DFT (r2SCAN) predicts that Fe2NiRh (space group Pm-3m) has a volume per atom of 12.5 Å^3/atom.
DFT (r2SCAN) predicts that BaIrBiF (space group P4/nmm) has a net magnetization of 0.00 μ_B/atom.
hybrid DFT (HSE06) predicts that MoIBr2 (space group Cmcm) has a net magnetization of 0.00 μ_B/atom.
DFT (r2SCAN) predicts that NiCr2S2Cl4 (space group P-1) has a volume per atom of 21.0 Å^3/atom.
an optimally tuned hybrid gives calcium metaborate (space group P2_1/c) a theoretical VBM–CBM gap of 10.21 eV.
r2SCAN+U gives La2NiScO6 (space group C2/m) a heat of formation of -3.16 eV per atom.
r2SCAN+rVV10 predicts that Tl2HgBr4 (space group Fd-3m) has a heat of formation of -0.71 eV per atom.
r2SCAN+rVV10 gives CsMn4Sb3 (space group P4/mmm) a volume per atom of 27.9 Å^3/atom.